MgPd4Pt3 (C2/m) by DFT-r2SCAN => nearest-neighbour Mg–Pd distance 2.73 angstrom, nearest-neighbour Pd–Pt distance 2.74 angstrom
Y2ScAs3 (P-3m1) by DFT-r2SCAN => colour parameter L* 68, a* value -1, b* (CIELAB color) 1, colour coordinate C* (CIELAB) 1
CrFe2Rh2 (C2/c) by DFT-r2SCAN => volume per atom 13.2 A^3/atom
La5Sn2Ge2 (Cmce) by DFT-r2SCAN => ΔHf -0.91 eV atom⁻¹